Simulation summary

Task: estimate the RPBE result for Se substituting for Cl in SrBiO2Cl (Cmcm) (25% Se).
Answer: total spin moment per cell 1 Bohr magnetons and largest atomic spin magnetic moment 0.459 Bohr magnetons

Task: estimate the r2SCAN+D4 result for a neutral Zn vacancy in CaZnPI (R3m) (28-atom cell) (remark: doubtful).
Answer: total spin moment per cell 0.210 Bohr magnetons and largest atomic spin magnetic moment 0.029 Bohr magnetons